Task: estimate the r²SCAN+rVV10 result for a W(Al) center (4-fold site) in brownmillerite Ca2Al2O5 (site fraction 1/8).
Answer: theoretical occupied-unoccupied gap 0.907 eV

Task: estimate the revTPSS result for tetragonal AgInSe2.
Answer: theoretical occupied-unoccupied gap 0.122 eV

Q: What does HSE06+D3(BJ) give for a Sn(Sb) center (next to 6 Se) in ScSbSe2Te in P1 (site fraction 1/6)?
A: The theoretical occupied-unoccupied gap is 0.000 eV.

Task: estimate the HSE06 hybrid DFT result for a V(Ga)⁰ center (site 5 of 5) in Ga5Al2As6Sb in R3m (42 atoms per supercell).
Answer: theoretical occupied-unoccupied gap 0.000 eV

Q: What does HSE06 hybrid DFT give for a V(Al)⁰ center (site 6 of 7) in Al7P3As4 in P1 (28 atoms per supercell)?
A: The theoretical occupied-unoccupied gap is 0.000 eV, the net μ_spin per cell is 1 μB and the maximum spin magnetic moment on a single atom is 0.315 μB.

Task: estimate the HSE06 hybrid DFT result for Cr substituting for B in w-BN in P63mc (1 in 24).
Answer: theoretical occupied-unoccupied gap 2.156 eV, net μ_spin per cell 3 μB and maximum spin magnetic moment on a single atom 2.718 μB

Q: What does DFT (PBEsol) give for a neutral Xe interstitial in Eu3GaO6 in Cmc21 (40-atom cell)?
A: The theoretical occupied-unoccupied gap is 0.000 eV.

Task: estimate the rMS-RPBEl result for Sn3Ge5Si4 in Cm.
Answer: theoretical occupied-unoccupied gap 0.000 eV